Computed values

* rhombohedral Ti4HfN5 (R-3m, rhombohedral), tungsten at the hafnium position, 1 in every 4 substituted: DFT-r2SCAN electronic density of states near the Fermi level (within about 0.4 eV) 0.389 states/eV per atom
* rock-salt NaCl (110) surface (Fm-3m, cubic), 12.1 Å thin film: DFT-PBE CBM depth below vacuum 2.0 eV; vs experiment: NaCl (Fm-3m): electron affinity = 0.5 eV (single crystal, from Ag vacuum threshold minus Ag contact barrier, internal photoemission threshold)
* monoclinic Ti3Zr2N5 (C2/m, monoclinic), neutral titanium-on-zirconium antisite, pure-element reservoirs, 30-atom supercell: DFT-r2SCAN energy of formation 0.0 eV
* trigonal NiCo2Si6 (P-3m1, trigonal): MACE-MPA-0 (machine-learned potential) ΔH_f -0.5 eV atom⁻¹
* fcc copper (111) surface, 6.2 Å thin film: EAM (force field) surface energy per unit area 1.2 J/m²; vs experiment: Cu (Fm-3m): mean surface energy = 1.67 J/m² (near melting point)
* trigonal Te (P3121): DFT-PBEsol cell parameter a 4.313 Å, c 5.961 Å, ρ 6.621 g/cc, avg. NN distance r_NN 2.913 Å, shortest interatomic distance 2.913 Å; vs experiment: a = 4.45, c = 5.93 Å (α), density = 6.2 g/cm³ (trigonal)
* trigonal Cd2BaCTe (P3m1, trigonal), iodine at the tellurium position, 1 in every 6 substituted: PBE+D3 (remark: doubtful: the moment doesn't fit the electron count, so bands are partly filled on this k-mesh) total magnetization of the cell 0.555 Bohr magnetons, maximum site-projected spin moment 0.065 Bohr magnetons
* tetragonal Fe7MnN2 (P4/mmm, tetragonal), neutral nitrogen-site vacancy, calculated in a cell of 40 atoms: DFT-PBE mean outward NN displacement Δr around the defect -0.099 Å, displacement d_max of the most displaced host atom 0.238 Å
* monoclinic Ni3Co3Pt2 (C2/m, monoclinic): DFT (LDA) (remark: doubtful) magnetic moment per atom 1.0 μ_B/atom
* PtCu5 (Cmmm), (010) surface, 10.8 Å film: DFT-r2SCAN (remark: doubtful: the k-mesh, or the interpolation on it, may be too coarse) electronic density of states near the Fermi level (within about 0.2 eV) 0.351 states/eV per atom
* trigonal SnGe (P3m1, trigonal), neutral germanium-site vacancy (site 2 of 3), Ge-rich case, periodic cell with 24 atoms: DFT-PBEsol (remark: doubtful) energy of formation 0.5 eV
* monoclinic AlGaIn4Sb6 (Pm, monoclinic), neutral indium-site vacancy (site 4 of 4), pure-element reservoirs, 24-atom supercell: PET-OMat-S+D3(BJ) (machine-learned potential) energy of formation 2.1 eV
* cuprite (copper(I) oxide), nitrogen at the oxygen position, 1 in every 8 substituted: PBE+U computed largest energy gap near the Fermi level 0.760 eV, computed HOMO-LUMO gap 0.000 eV; vs experiment: undoped Cu2O (cuprite, Pn-3m): band gap = 2.1 eV
* In4PAsSb2 (Pmm2), neutral Sb vacancy (site 2 of 2), 32-atom cell: DFT (LDA) (remark: doubtful) total magnetization of the cell 0.000 Bohr magnetons, maximum site-projected spin moment 0.000 Bohr magnetons
* rhombohedral ScAlO3 (scandium aluminate) (R3c, rhombohedral), (11-20) slab, 10.2 Å thin film: r2SCAN0 computed minimum vertical band gap 6.675 eV
* monoclinic NiCoB2 (001) surface (P2_1/m, monoclinic), 10.7 Å thin film: DFT-PBEsol electronic density of states near the Fermi level (within about 0.2 eV) 0.501 states/eV per atom